We ran ωB97X-D3(BJ) on gaseous TaF4(NH2)⁻ (doublet, anion of: amidotetrafluorotantalum) and found that its highest Hirshfeld spin population on one F atom is 0.06 and its Hirshfeld spin population on the amido ligand is 0.06.
We ran ωB97X-D3(BJ) on gaseous CF3CH=CF2⁻ (doublet, anion of: 1,1,3,3,3-pentafluoropropene) and found that its highest Hirshfeld spin population on one F atom is 0.09, its lowest Hirshfeld spin population on one C atom that bears no H is 0.05, its highest Hirshfeld spin population on one C atom that bears no H is 0.53 and its Hirshfeld spin population on the CH group is 0.24.
We ran ωB97X-D3(BJ) on gaseous GeF3(NH2)⁻ (doublet, anion of: aminotrifluorogermane) and found that its highest Hirshfeld spin population on one F atom is 0.13 and its Hirshfeld spin population on the amido ligand is 0.06.
We ran ωB97X-D3(BJ) on gaseous SiF3(OPh)⁻ (doublet, anion of: trifluoro(phenoxy)silane) (remark: the ion is at best metastable) and found that its highest Hirshfeld spin population on one F atom is 0.11 and its Hirshfeld spin population on the phenoxo ligand is 0.19.
We ran ωB97X-D3(BJ) on gaseous TiF3(NMe2)⁻ (doublet, anion of: (dimethylamido)trifluorotitanium) and found that its highest Hirshfeld spin population on one F atom is 0.03 and its Hirshfeld spin population on the dimethylamido ligand is 0.04.
When gaseous CF3CHO⁻ (doublet, anion of: trifluoroacetaldehyde) is calculated with ωB97X-D3(BJ), the highest Hirshfeld spin population on one F atom is 0.04, the Hirshfeld spin population on the C atom that bears no H is 0.11, the Hirshfeld spin population on the CH group is 0.44 and the Hirshfeld spin population on the O atom is 0.37.
When gaseous i-C3F7CN⁻ (doublet, much stretched, anion of: heptafluoroisobutyronitrile) is calculated with ωB97X-D3(BJ), the highest Hirshfeld spin population on one F atom is 0.35, the lowest Hirshfeld spin population on one C atom is 0.01, the highest Hirshfeld spin population on one C atom is 0.37 and the Hirshfeld spin population on the N atom is 0.16.
We ran ωB97X-D3(BJ) on gaseous TaF5(OMe2)⁻ (doublet, anion of: (dimethyl ether)pentafluorotantalum) and found that its highest Hirshfeld spin population on one F atom is 0.06 and its Hirshfeld spin population on the dimethyl ether ligand is 0.04.
When gaseous TiF4(NHMe2)⁻ (doublet, anion of: (dimethylamine)tetrafluorotitanium) is calculated with ωB97X-D3(BJ), the highest Hirshfeld spin population on one F atom is 0.03 and the Hirshfeld spin population on the dimethylamine ligand is 0.02.
When gaseous WF4Cl (name: chlorotetrafluorotungsten) is calculated with ωB97X-D3(BJ), the highest Hirshfeld spin population on one F atom is 0.08 and the Hirshfeld spin population on the Cl atom is 0.07.
When gaseous TaF4Cl⁻ (doublet, anion of: chlorotetrafluorotantalum) is calculated with ωB97X-D3(BJ), the highest Hirshfeld spin population on one F atom is 0.06 and the Hirshfeld spin population on the Cl atom is 0.07.
We ran ωB97X-D3(BJ) on gaseous MoF4Cl (name: chlorotetrafluoromolybdenum) and found that its highest Hirshfeld spin population on one F atom is 0.08 and its Hirshfeld spin population on the Cl atom is 0.06.
We ran ωB97X-D3(BJ) on gaseous CF3COOH⁺ (doublet, cation of: trifluoroacetic acid) and found that its highest Hirshfeld spin population on one F atom is 0.08, its lowest Hirshfeld spin population on one C atom is 0.11, its highest Hirshfeld spin population on one C atom is 0.17, its Hirshfeld spin population on the OH group is 0.05 and its Hirshfeld spin population on the O atom that bears no H is 0.46.
When gaseous WF5(NEtMe)⁻ (doublet, anion of: (ethylmethylamido)pentafluorotungsten) is calculated with ωB97X-D3(BJ), the highest Hirshfeld spin population on one F atom is 0.05 and the Hirshfeld spin population on the ethylmethylamido ligand is 0.03.
We ran ωB97X-D3(BJ) on gaseous IrOF3⁺ (doublet, cation of: trifluorooxoiridium) and found that its highest Hirshfeld spin population on one F atom is 0.05.
We ran ωB97X-D3(BJ) on gaseous CF3CF=CHF⁻ (doublet, anion of: (Z)-1,2,3,3,3-pentafluoropropene) (remark: the ion is twisted about the double bond; the ion is at best metastable) and found that its highest Hirshfeld spin population on one F atom is 0.09, its Hirshfeld spin population on the CH group is 0.49, its lowest Hirshfeld spin population on one C atom that bears no H is 0.05 and its highest Hirshfeld spin population on one C atom that bears no H is 0.28.